First-principles data

orthorhombic Al₂O₅Si [Pnnm], strained +5.4% in shear between [100] and [001] / HSE06+BSE / refractive index n at 589 nm with electron-hole interaction: 1.680; vs expt.: unstrained Al2O5Si (andalusite, Pnnm): refractive index 1.64 (at 589 nm, single value)
hexagonal Mg₂O₅Sc₂ [P6₃/mmc], [11̄00] axis strained uniaxially by -3% / HSE06+BSE / refractive index n at 589 nm with electron-hole interaction: 1.974
rhombohedral Ga₂HfMgO₆ [R3] / HSE06+BSE / refractive index n at 589 nm with electron-hole interaction: 2.063
SrLa2SnO6 [R-3] / G0W0+BSE / refractive index n at 589 nm with electron-hole interaction: 2.033
hexagonal Xe [P6₃/mmc], at 8 GPa / HSE06+BSE / refractive index n at 589 nm with electron-hole interaction: 2.013; vs expt.: Xe (solid, Fm-3m) at ambient pressure: refractive index 1.49 (at 488 nm, 60 K)
B3 MgSe, strained +1.12% in shear between [001] and [110] / HSE06+BSE / refractive index n at 589 nm with electron-hole interaction: 2.459; vs expt.: unstrained MgSe (phase not stated): refractive index 2.44 (at 589 nm)
cubic Rn [Im3̄m], at 6 GPa / HSE06+BSE / refractive index n at 589 nm with electron-hole interaction: 2.113
tetragonal Mg₂N₄SiSn [I4̄], (001)-plane biaxial strain: -3% / G0W0+BSE / refractive index n at 589 nm with electron-hole interaction: 2.259